Formula, Space group, System, Theory, Remark, Result
hexagonal Ga₂LaLuNi₄, "P-6m2, hexagonal", -, HSE06, -, bulk modulus 96 GPa
tetragonal HfNbPb₂Se₆, "P4/mmm, tetragonal", -, optB86b-vdW, -, volume 26.9 Å³ per atom
cubic Cl₆Cs₂HgPb, "Fm-3m, cubic", "ε_[111] = -2.4%, uniaxial", TASK, doubtful, mean electron effective mass 0.31 electron masses
montroydite (HgO), Pnma, -, r2SCAN+D4, -, median energy of the optical transitions 5.725 eV